Calculated properties

wurtzite Al0.67Sc0.33N(0001) film sandwiched between Ti-terminated TiN(111) electrodes under short-circuit conditions, 8 cation planes thick, ordered alloy with zigzag chains of the rarer cation, rock-salt TiN strained to fit the film, single domain, with Ga in place of all the outermost cations at its top interface, polarized toward the top interface, planes counted from the interface that the polarization points away from by r2SCAN+rVV10 (remark: not checked against measurements; the electrode is strained by up to 5.6%; an interface reacted) → out-of-plane polar cation–anion displacement in cation layer 7 0.50 Å, out-of-plane polar cation–anion displacement in cation layer 8 -1.16 Å